First-principles data

isolated Ru adatom at the B step of Ru(0001) (triangular microfacet) whose edge row has Ti in every third site | transition-state theory on RPBE with PBEsol's prefactor (remark: the same calculation in r2SCAN+rVV10 missed its lab check on barriers; the adatom is metastable, as it's lower once it enters or rearranges the surface; functionals disagree on its spin; the added element's arrangement is assumed) | rate per path of hopping on the terrace (25 °C) 2.3 s⁻¹ | rate per path of hopping on the terrace (100 °C) 640 s⁻¹ | rate per path of hopping on the terrace (250 °C) 400000 s⁻¹ | rate per path of hopping on the terrace (400 °C) 1.4e+07 s⁻¹
a single Cu adatom at a B step (with a triangular microfacet) of Ir(111) | transition-state theory on RPBE with r2SCAN+rVV10's prefactor (remark: the same calculation in r2SCAN+rVV10 missed its lab check on barriers; only a scale, as the barrier is under 3 kT) | rate per path of hopping on the terrace (400 °C) 2e+11 s⁻¹
lone rhodium adatom at a B step on Rh(111) whose edge has titanium in every second site | transition-state theory on r2SCAN+rVV10 with PBEsol's prefactor (remark: this method missed its lab check on barriers; the adatom is metastable, as it's lower once it enters or rearranges the surface; the slab's magnetism may be an artefact; the added element's arrangement is assumed) | rate per path of hopping on the terrace (25 °C) 2e+09 s⁻¹ | rate per path of hopping on the terrace (100 °C) 8.3e+09 s⁻¹ | rate per path of hopping on the terrace (250 °C) 4.1e+10 s⁻¹ | rate per path of hopping on the terrace (400 °C) 1e+11 s⁻¹